Q: What does rev-vdW-DF2 give for H2O adsorbed on bare Cu(111) (coverage 1.14 per nm², intact) (remark: the same calculation in r2SCAN+rVV10 missed its lab check)?
A: The electronic adsorption energy ΔE_ads, exothermic negative is -0.31 eV.

Q: What does RPBE-D3//r2SCAN+rVV10 give for MgCp2 adsorbed on hydroxylated monoclinic HfO2(-111), with 2.3 terminal OH and 2.3 bridging OH per nm² (adsorbed as the whole molecule, 0.76 per square nanometre) (remark: not checked against measurements; partly dissociated, with a bond stretched by over 18%)?
A: The electronic adsorption energy ΔE_ads, exothermic negative is -1.41 eV.

Q: What does r2SCAN+rVV10 give for AlMeCl2 adsorbed on Ir(111), with a quarter layer of O in fcc hollows (2×2) (adsorbed as the whole molecule, 0.98 per square nanometre) (remark: not checked against measurements; counts from the monomer, though the vapour can be largely dimers; at best metastable, as a reacted form is lower in r2SCAN+rVV10)?
A: The electronic adsorption energy ΔE_ads, exothermic negative is -2.25 eV.

Q: What does RPBE-D3//r2SCAN+rVV10 give for HfCl4 adsorbed on GaN(0001), with H on three in four of the top Ga atoms (adsorbed as the whole molecule, 0.95 per square nanometre) (remark: not checked against measurements; the slab has an unscreened polarization field; a bond of the surface opens)?
A: The electronic adsorption energy ΔE_ads, exothermic negative is -1.80 eV.

Q: What does optB88-vdW//rev-vdW-DF2 give for H2 adsorbed on Si-terminated tetragonal MoSi2(112) precovered with 3.2 CH per nm² (surface cell area 1.24 nm²) (remark: the same calculation in rev-vdW-DF2 missed its lab check on clean surfaces)?
A: The adsorbate binding energy (negative = attractive) is -0.10 eV and the ΔE_ads relative to the clean surface (positive = weaker adsorption) is -0.02 eV.

Q: What does vdW-DF2 give for C2H6 adsorbed on bare TiN(100) (coverage 0.86 per nm², intact) (remark: the same calculation in r2SCAN+rVV10 missed its lab check)?
A: The electronic adsorption energy ΔE_ads, exothermic negative is -0.24 eV.

Task: estimate the r2SCAN+rVV10 result for phenol adsorbed on Ru(0001), with a quarter layer of O in hcp hollows (2×2) (coverage 0.99 per nm², intact) (remark: not checked against measurements).
Answer: electronic adsorption energy ΔE_ads, exothermic negative -1.24 eV

Q: What does rev-vdW-DF2//r2SCAN+rVV10 give for 2,2,6,6-tetramethyl-3,5-heptanedione (enol) adsorbed on amorphous SiO2 with 4.1 F per nm² (adsorbed as the whole molecule, 0.69 per square nanometre) (remark: not checked against measurements; one small patch, and a learned potential made the glass; the surface is metastable, as it has a lower form)?
A: The electronic adsorption energy ΔE_ads, exothermic negative is -0.70 eV.

Task: estimate the HSE06-D3//r2SCAN+rVV10 result for SiMe3(OEt) adsorbed on hydroxylated α-Al2O3(0001), with 15.3 bridging OH per nm² (adsorbed as the whole molecule, 0.73 per square nanometre) (remark: not checked against measurements).
Answer: electronic adsorption energy ΔE_ads, exothermic negative -0.91 eV

Q: What does RPBE//rev-vdW-DF2 give for N2H4 adsorbed on the Mo(110) surface (remark: the same calculation in rev-vdW-DF2 missed its lab check)?
A: The adsorbate binding energy (negative = attractive) is -0.91 eV and the formation energy ΔE_f with respect to gaseous NH3 and H2 is 1.10 eV.

Task: estimate the HSE06-D3//r2SCAN+rVV10 result for SiF4 adsorbate on a hydroxylated Y2O3(111) surface (bixbyite structure) with a bridging OH coverage of 3.1 per nm² (adsorbed as the whole molecule, 0.52 per square nanometre) (remark: not checked against measurements).
Answer: electronic adsorption energy ΔE_ads, exothermic negative -2.57 eV

Task: estimate the RPBE//rev-vdW-DF2 result for HBr on Si-precovered (18.4 nm⁻²), Si-terminated C54-TiSi2(111) (surface cell area 1.36 nm²) (remark: the same calculation in rev-vdW-DF2 missed its lab check on clean surfaces; the surface itself rearranges; the layer rearranges into a lower form than its reference; an adsorbed state may be short-lived; the layer is metastable).
Answer: adsorbate binding energy (negative = attractive) -0.35 eV and ΔE_ads relative to the clean surface (positive = weaker adsorption) -0.39 eV

Task: estimate the r2SCAN+rVV10//rev-vdW-DF2 result for AlH2F adsorbed on IrAl(110) exposing both Al and Ir atoms (remark: the same calculation in rev-vdW-DF2 missed its lab check; a bond is so stretched that an adsorbate may be little more than its pieces).
Answer: adsorbate binding energy (negative = attractive) -4.16 eV and formation energy w.r.t. Al(s) + HF(g) + H2(g) -4.48 eV

Q: What does r2SCAN+rVV10 give for B2H6 adsorbed on fluorinated monoclinic ZrO2(-111), with 18.0 F per nm² (coverage 0.75 per nm², intact) (remark: not checked against measurements; the surface is metastable, as it has a lower form)?
A: The electronic adsorption energy ΔE_ads, exothermic negative is -0.38 eV.

Q: What does rev-vdW-DF2 give for Ni(tmeda)Cl2 adsorbed on Ni/Si-terminated NiSi(111) precovered with 2.6 H per nm² (1.54 nm² cell, tmeda: tetramethylethylenediamine) (remark: this method missed its lab check on clean surfaces; an adsorbed state may be short-lived)?
A: The adsorbate binding energy (negative = attractive) is -1.82 eV.

Task: estimate the r2SCAN+rVV10 result for atomic Cl on mono-H-terminated Si(110) (0.80 adsorbates per nm²) (remark: not checked against measurements; a bond of the surface opens).
Answer: electronic adsorption energy ΔE_ads, exothermic negative -1.75 eV and adsorption energy per half Cl2 molecule consumed, free Cl2 as reference -0.44 eV

Q: What does r2SCAN+rVV10//rev-vdW-DF2 give for Si2H6 on Si-terminated MnP-type RhSi(011), axes b < a < c (remark: the same calculation in rev-vdW-DF2 missed its lab check; some starts fell apart, so it may be short-lived)?
A: The adsorbate binding energy (negative = attractive) is -1.05 eV and the formation energy ΔE_f with respect to gaseous SiH4 and H2 is -0.92 eV.

Task: estimate the rev-vdW-DF2 result for HfCl4 adsorbed on Hf/N-terminated HfN(100) (remark: this method missed its lab check; the program warned about an electronic state).
Answer: adsorbate binding energy (negative = attractive) -4.36 eV and formation energy w.r.t. Hf(s) + HCl(g) + H2(g) -9.92 eV

Task: estimate the RPBE-D3//r2SCAN+rVV10 result for AlCl3 adsorbed on fluorinated wurtzite ZnO(0001), with 5.6 bridging F per nm² (coverage 0.92 per nm², intact) (remark: not checked against measurements; partly dissociated, with a bond stretched by over 18%; the slab has an unscreened polarization field; counts from the monomer, though the vapour can be largely dimers; at best metastable, as a reacted form is lower in r2SCAN+rVV10; a bond of the surface opens).
Answer: electronic adsorption energy ΔE_ads, exothermic negative -3.21 eV

Q: What does RPBE//rev-vdW-DF2 give for H2O adsorbed on Si-terminated PtSi(011) (axes b < a < c) (remark: the same calculation in rev-vdW-DF2 missed its lab check)?
A: The adsorbate binding energy (negative = attractive) is -0.16 eV.

Task: estimate the RPBE//rev-vdW-DF2 result for EtCpH adsorbed on Si-terminated IrSi(011) (axes b < a < c) (EtCpH: 1-ethylcyclopentadiene) (remark: the same calculation in rev-vdW-DF2 missed its lab check).
Answer: adsorbate binding energy (negative = attractive) -0.51 eV and formation energy ΔE_f with respect to gaseous CH4 and H2 7.44 eV

Task: estimate the r2SCAN+rVV10 result for MeOH adsorbed on amorphous Si2N2O with 1.7 NH2, 3.4 OH and 3.4 NH per nm² (adsorbed as the whole molecule, 0.85 per square nanometre) (remark: not checked against measurements; one small patch, and a learned potential made the glass; the surface is metastable, as it has a lower form).
Answer: electronic adsorption energy ΔE_ads, exothermic negative -0.96 eV

Q: What does rev-vdW-DF2 give for Al(N(CH3)2)2Cl adsorbed on Al/Sc-terminated Al3Sc(111) (remark: this method missed its lab check)?
A: The adsorbate binding energy (negative = attractive) is -2.13 eV and the formation energy referenced to solid Al and gas-phase CH4, NH3, HCl and H2 is 0.05 eV.

Task: estimate the r2SCAN+rVV10 result for SiH4 adsorbed on bare 4H-SiC(11-20) (coverage 0.93 per nm², intact) (remark: this method missed its lab check; at best metastable, as a reacted form is lower in r2SCAN+rVV10).
Answer: electronic adsorption energy ΔE_ads, exothermic negative -0.64 eV